PBEsol on HSE06 geometries gives Si on Ga's site with added H (charge +2; 2.6 Å into the amorphous InGaZnO4 from the interface; nearest its centre are O at 0.9 Å, H at 1.3 Å and Si at 1.3 Å) in a stack of HfO2 on InGaZnO4 (both amorphous) (remark: atoms' shifts narrowly missed their lab check; one small model of the interface; includes a wider rearrangement of the stack) an initial-state Zn 2p binding-energy shift caused by the defect (one atom 2.8 Å from the defect's centre, the higher in value of 2 sorts there) of 0.65 eV, an initial-state In 3d binding-energy shift caused by the defect (one atom 3.2 Å from the defect's centre) of 0.36 eV, an initial-state O 1s binding-energy shift caused by the defect (one atom 3.2 Å from the defect's centre) of 0.00 eV, an initial-state Ga 2p binding-energy shift caused by the defect (one atom 3.5 Å from the defect's centre) of 0.54 eV, an initial-state O 1s binding-energy shift caused by the defect (one atom 3.6 Å from the defect's centre) of 0.44 eV and an initial-state Ga 2p binding-energy shift caused by the defect (one atom 3.8 Å from the defect's centre) of 0.61 eV.
PBEsol on HSE06 geometries gives N on O's site with added H (charge +5; spin moment 1 μB; 0.9 Å into the amorphous InGaZnO4 from the interface; nearest its centre are Zn at 1.9 Å, O at 2.2 Å and Ga at 2.4 Å) in a stack of amorphous SiO2 on amorphous InGaZnO4 (model 2) (remark: atoms' shifts narrowly missed their lab check; one small model of the interface; includes a wider rearrangement of the stack; an unsure alignment; atoms move off their sites) an initial-state Zn 2p binding-energy shift caused by the defect (one atom 5.0 Å from the defect's centre) of 0.57 eV, an initial-state O 1s binding-energy shift caused by the defect (one atom 5.0 Å from the defect's centre) of 0.82 eV, an initial-state O 1s binding-energy shift caused by the defect (one atom 5.1 Å from the defect's centre) of 1.06 eV, an initial-state Ga 2p binding-energy shift caused by the defect (one atom 5.2 Å from the defect's centre) of 0.90 eV and an initial-state O 1s binding-energy shift caused by the defect (one atom 5.4 Å from the defect's centre) of 0.33 eV.